Simulation summary

r2SCAN shifted to the HSE06 gap predicts that Ta₇BiO₁₉ [P6₃22, no. 182] has a photon energy at which the direct absorption coefficient reaches 1 μm⁻¹ of 4.43 eV, a computed absorption edge offset above E_g of 0.08 eV, a photon energy at which the direct absorption coefficient reaches 10 μm⁻¹ of 4.71 eV, a direct absorption coefficient at 589 nm of 0.00 per μm and an ideal solar cell efficiency for a 0.5 μm thick absorber with direct absorption only of 0.0 %.
r2SCAN shifted to the HSE06 gap predicts that BaP₄O₁₁ [P2₁/c, no. 14] has a photon energy at which the direct absorption coefficient reaches 1 μm⁻¹ of 7.91 eV, a computed absorption edge offset above E_g of 0.81 eV, a photon energy at which the direct absorption coefficient reaches 10 μm⁻¹ of 8.98 eV, a direct absorption coefficient at 589 nm of 0.00 per μm and an ideal solar cell efficiency for a 0.5 μm thick absorber with direct absorption only of 0.0 %.
r2SCAN+rVV10 shifted to the HSE06 gap predicts that Fr2GaAlSe4 [C2] has a photon energy at which the direct absorption coefficient reaches 1 μm⁻¹ of 3.81 eV, a computed absorption edge offset above E_g of 0.38 eV, a photon energy at which the direct absorption coefficient reaches 10 μm⁻¹ of 4.18 eV, a direct absorption coefficient at 589 nm of 0.00 per μm and an ideal solar cell efficiency for a 0.5 μm thick absorber with direct absorption only of 0.3 %.
r2SCAN+rVV10 shifted to the HSE06 gap predicts that C11H9F3RuS [P-1] has a photon energy at which the direct absorption coefficient reaches 1 μm⁻¹ of 5.33 eV, a computed absorption edge offset above E_g of 0.12 eV, a photon energy at which the direct absorption coefficient reaches 10 μm⁻¹ of 5.53 eV, a direct absorption coefficient at 589 nm of 0.00 per μm and an ideal solar cell efficiency for a 0.5 μm thick absorber with direct absorption only of 0.0 %.
r2SCAN shifted to the HSE06 gap predicts that ThTi2O6 [C2/m] has a photon energy at which the direct absorption coefficient reaches 1 μm⁻¹ of 4.96 eV, a computed absorption edge offset above E_g of 0.28 eV, a photon energy at which the direct absorption coefficient reaches 10 μm⁻¹ of 5.01 eV, a direct absorption coefficient at 589 nm of 0.00 per μm and an ideal solar cell efficiency for a 0.5 μm thick absorber with direct absorption only of 0.0 %.
r2SCAN+rVV10 shifted to the HSE06 gap predicts that C10H9Cl2NO3 [P-1] has a photon energy at which the direct absorption coefficient reaches 1 μm⁻¹ of 3.14 eV, a computed absorption edge offset above E_g of 0.04 eV, a photon energy at which the direct absorption coefficient reaches 10 μm⁻¹ of 3.30 eV, a direct absorption coefficient at 589 nm of 0.00 per μm and an ideal solar cell efficiency for a 0.5 μm thick absorber with direct absorption only of 3.0 %.
r2SCAN+rVV10 shifted to the HSE06 gap gives C₈H₁₈BBr₂NO₂ [P1̄, no. 2] a photon energy at which the direct absorption coefficient reaches 1 μm⁻¹ of 5.79 eV, a computed absorption edge offset above E_g of 0.04 eV, a photon energy at which the direct absorption coefficient reaches 10 μm⁻¹ of 5.87 eV, a direct absorption coefficient at 589 nm of 0.00 per μm and an ideal solar cell efficiency for a 0.5 μm thick absorber with direct absorption only of 0.0 %.
r2SCAN+rVV10 shifted to the HSE06 gap gives C18H8F6N2 [P21/c] a photon energy at which the direct absorption coefficient reaches 1 μm⁻¹ of 3.06 eV, a computed absorption edge offset above E_g of 0.00 eV, a photon energy at which the direct absorption coefficient reaches 10 μm⁻¹ of 3.08 eV, a direct absorption coefficient at 589 nm of 0.00 per μm and an ideal solar cell efficiency for a 0.5 μm thick absorber with direct absorption only of 3.7 %.